Simulation summary

## a-SiO₂ with 4.1 F/nm², reaction Ru(tmm)(CO)3 → Ru(tmm)(CO)2* + CO (Ru(tmm)(CO)3 = tricarbonyl(trimethylenemethane)ruthenium), cell footprint 1.45 nm², gas pressure set to 10 Pa
transition-state theory on rev-vdW-DF2//r2SCAN+rVV10 results
remark: this method missed its lab check on sticking probabilities; a lower path may exist; one patch of a glass that a learned potential made; the slab has a lower form
Arrhenius activation energy for reaction from the adsorbed state (250 °C): 2.05 eV
log10 of the rate constant from the adsorbed state in s⁻¹ at 250 °C: -6.0
log kb (base 10, backward reaction, s⁻¹) at 250 °C: 9.6
log10 of the reactive uptake coefficient at 250 °C: -18.8

## Ir on Mo's site in free-standing monolayer 2H-MoS2
r2SCAN+rVV10 results
remark: such values missed their lab check
(2+/+) charge transition level above the VBM: -0.32 eV
(2+/+) charge transition level below the CBM: 2.09 eV
ε(+2/+1) − E_vac: -6.48 eV
(+/0) charge transition level above the VBM: 0.75 eV
(+/0) charge transition level below the CBM: 1.01 eV
ε(+1/0) − E_vac: -5.41 eV

## *CH₃CH(CH₃)NCH → *CH₃C(CH₃)NCH + *H on the Ni/Si-terminated NiSi(111) facet
optB88-vdW//rev-vdW-DF2 results
remark: the same calculation in rev-vdW-DF2 missed its lab check
intrinsic activation energy of the surface step, from the adsorbed reactant: 1.03 eV

## an O vacancy with added 2 H near the interface of amorphous HfO2 on amorphous InGa3Zn2O8, 2.0 Å into the amorphous HfO2 from interface 1
HISS results
remark: one site in one model; one charge is only metastable; the same calculation in HSE06 missed its lab check
E(+2/0) − EV, with EV of amorphous InGa₃Zn₂O₈: 4.39 eV

## silicon-doped HfO₂, antipolar orthorhombic phase (Pbca), dopant concentration 6.25% of cation sites, -1% biaxial strain relative to the polar phase's (111) plane, lowest-energy orientation for this phase, one Hf₃₀Si₂O₆₄ SQS cell
r2SCAN+rVV10 results
remark: not checked against measurements
energy relative to the polar o-phase (Pca2_1) film: 8.4 meV per formula unit

## electron-attachment-induced fragmentation of vapor-phase TaCl₃(NH₂) into TaCl₂(NH₂)⁻ and neutral Cl
ωB97M-V//ωB97X-D3(BJ) results
remark: not checked against measurements; a ground state's spin is unsure
minimum energy thermochemically required for the reaction at 0 K: 3.58 eV

## gaseous [SbBr3]2
PBE0-D3(BJ) results
min. d(Sb-Br) (central atom–ligand): 2.494 Å
maximum Sb-Br distance between the central atom and its ligands: 2.533 Å
intrinsic atomic orbital (IAO) charge of the central Sb atom: 0.88 e
net Bader charge on the Sb center: 1.39 e
d(M···M), M = central atom: 4.228 Å

## reaction TaH* → Ta* + H* on N-terminated ε-TaN(10-11)
harmonic transition-state theory on rev-vdW-DF2 results
remark: this method missed its lab check on barriers
log10(kf/s⁻¹) at 200 °C: 6.6
log10(kf/s⁻¹) at 300 °C: 7.8
log10(kf/s⁻¹) at 400 °C: 8.6
300 °C reverse rate constant per site at unit coverages, log10(k/s⁻¹): 9.2

## clean Mo(110), inhibitor layer of butyltrihydroxysilane (bound by Si(nBu)(OH)3 → SiC4H11O3* + ½ H2), supercell area of 1.54 nm²
RPBE//r2SCAN+rVV10 results
remark: r2SCAN+rVV10 missed its lab check on layers' densities and losses
coverage-dependent reaction energy per added molecule (0 to 0.7 molecules per nm²): -0.76 eV
coverage-dependent reaction energy per added molecule (0.7 to 1.3 molecules per nm²): -0.72 eV
coverage-dependent reaction energy per added molecule (1.3 to 2 molecules per nm²): -0.79 eV
coverage-dependent reaction energy per added molecule (2 to 2.6 molecules per nm²): -0.97 eV
coverage-dependent reaction energy per added molecule (2.6 to 3.3 molecules per nm²): -0.73 eV
coverage-dependent reaction energy per added molecule (3.3 to 3.9 molecules per nm²): -0.88 eV

## solid ZnF₂ [P42/mnm], etch reaction ZnF2(s) + CO(g) → ZnF2(CO)(g)
RPBE//r2SCAN+rVV10 results
remark: only r2SCAN+rVV10 has a lab check's verdict
overall reaction energy, normalised to the number of atoms removed: 1.19 eV

## gaseous NH2Cl, name: chloroamine
binary-encounter-Bethe (BEB) theory on Hartree-Fock orbitals with an ωB97M-V threshold results
remark: not checked against measurements
Maxwell-averaged electron ionisation rate coefficient ⟨σv⟩ at Te = 2 eV: 1.2e-16 m³/s
Maxwell-averaged electron ionisation rate coefficient ⟨σv⟩ at Te = 3 eV: 1.1e-15 m³/s
Maxwell-averaged electron ionisation rate coefficient ⟨σv⟩ at Te = 5 eV: 7.2e-15 m³/s
Maxwell-averaged electron ionisation rate coefficient ⟨σv⟩ at Te = 10 eV: 3.9e-14 m³/s

## the reaction AlH2(Cp)* → AlH2* + (Cp)* on Al-terminated θ-CuAl2(001)
rev-vdW-DF2 results
Al-C separation at the saddle point for the dissociating bond: 3.00 Å
transition-state imaginary-mode wavenumber with immobile slab atoms, sign dropped: 76 cm-1
net adsorbate charge at the transition state from Bader analysis: -2.48 e
change in forward activation energy on including zero-point energy: -0.07 eV

## β-Si₃N₄(0001) slab terminated by 6.0 NH₂ and 6.0 NH per square nanometer of surface, surface N atom (bonded to 2 H and Si, and to Hf of the adsorbate; donating an H bond to N; 0.1 Å above the adsorbate-free surface's top heavy atom; one of 2 alike) beside the adsorbed product of the step N-H* + N-Hf(NH2)3* → (N)2Hf(NH2)2* + NH3 (earlier: HfCl4 binds at N-H and loses Cl as HCl, then NH3 replaces the grafted group's Cl with NH2, releasing HCl (three times)), θ = 0.67 nm⁻²
PBEsol ΔSCF on r2SCAN+rVV10 geometries results
remark: its lab check passed, but had no case like this; the product may have lower forms
EB(N 1s) (adsorbate-free surface E_vac = 0, calibrated to one experimental line): 402.57 eV
ΔBE(N 1s) vs. the substrate peak: 2.02 eV

## amorphous Si2N2O with 1.7 NH2, 3.4 OH and 3.4 NH per nm², reaction O-H* + Ge2H6 → O-GeH2(GeH3)* + H2, 1.18 nm² cell
ωB97M-V//r2SCAN+rVV10 results
remark: not checked against measurements; its edge-sharing tetrahedra may be unusually reactive; one patch of a glass that a learned potential made; the slab has a lower form
reaction energy to the adsorbed products, relative to the separated reactants: -0.33 eV
net reaction energy with reactants and products at infinite separation: -0.27 eV
reaction energy between isolated reactants and isolated products, surface annealed: -0.38 eV
gaseous product desorption energy: 0.06 eV

## TiSi2 [Fddd], interstitial H, under 1 bar of H2, if no compound forms
PBEsol on rescaled r2SCAN geometries results
remark: not checked against measurements
common logarithm of the equilibrium H-to-host atom ratio in solid solution at 100 °C: -8.0
common logarithm of the equilibrium H-to-host atom ratio in solid solution at 400 °C: -5.9
common logarithm of the equilibrium H-to-host atom ratio in solid solution at 800 °C: -4.9

## clean (110)-oriented RuAl surface, Mg atom (bonded to 4 C, and to 2 Ru of the surface) of intact adsorbed MgCp2, θ = 1.00 nm⁻²
RPBE ΔSCF on r2SCAN+rVV10 geometries results
remark: its lab check passed, but had no case like this; partly dissociated, with a bond stretched by over 18%; its calibration, in a metal, may not carry over; at best metastable, as a reacted form is lower
Mg 2p3/2 core-level binding energy relative to EF (calibrated against one experimental peak): 50.19 eV